Calculated properties

| Formula | Symmetry | Method | Electron band mass [mₑ] |
|---|---|---|---|
| MgCd2HgO4 | Cmmm | TASK | 0.21 |